Simulation summary

| crystal | system | theory | remark | result |
|---|---|---|---|---|
| a Ga vacancy with added H near the interface of amorphous SiO2 on amorphous InGaZnO4 | 2.6 Å into the amorphous InGaZnO4 from interface 1 | TASK | one site in one model; the glass itself may hold the carrier; includes a wider rearrangement of the stack; the same calculation in HSE06 missed its lab check | 0/-2 trap level above the valence band edge of amorphous InGaZnO4 0.60 eV |
| defect complex of Mg_Ga and H near the interface of amorphous Al2O3 on amorphous InGaZnO4 | in the amorphous InGaZnO4, 2.3 Å away from interface 1 | HSE | one site in one model; a metastable level; includes a wider rearrangement of the stack; this method missed its lab check | +2/+1 trap level above the valence band edge of amorphous InGaZnO4 1.92 eV; +1/0 trap level above the valence band edge of amorphous InGaZnO4 0.65 eV |